Compound; Case; Functional; Remark; Result
bare (110)-oriented tungsten surface; "surface W atom (bonded to H and 10 W; 0.1 Å below the adsorbate-free surface's top heavy atom) beside the adsorbed product of the step Ta(NMe2)5 → Ta(NMe2)4* + NMe2*, coverage 0.88 per nm²"; r2SCAN+rVV10; the product may have lower forms; "bond length W-H 2.20 Å; shortest bond length W-W 2.63 Å; longest bond length W-W 3.13 Å"
reaction Al(N(CH3)2)2(Cp)* → Al(N(CH3)2)(Cp)* + N(CH3)2* on Al/Cu-terminated θ-CuAl2(101); -; optB88-vdW//rev-vdW-DF2; "this method puts whole depositions too far uphill; the surface itself rearranges"; reaction energy (each species adsorbed separately) -0.21 eV
amorphous In-Ga mixed oxide with a molar In-to-Ga ratio of 1:5; "O atom (bonded to 3 Ga; 2.78 Å from the defect) at an O vacancy (charge +2; the missing O was bonded to 3 Ga; nearest metals Ga at 1.8 Å, Ga at 2.3 Å, Ga at 2.4 Å, Ga at 2.5 Å and In at 3.5 Å)"; LAK on r2SCAN geometries; "such values missed their lab check; a learned potential made the glass"; quadrupole coupling C_Q of ¹⁷O 4.04 MHz
clean (110) surface of RuAl; "surface Ru atom (bonded to 6 Al and 4 Ru, and to O of the adsorbate; level with the adsorbate-free surface's top heavy atom) beside intact adsorbed phenol, coverage 1.00 per nm²"; r2SCAN ΔSCF on r2SCAN+rVV10 geometries; its lab check passed, but had no case like this; "core-level Ru 3d5/2 binding-energy shift (relative to the substrate's own line) -0.07 eV; initial-state part of the Ru 3d5/2 shift (relative to the substrate's own line) 0.07 eV; final-state (screening) part of the Ru 3d5/2 shift (relative to the substrate's own line) -0.14 eV"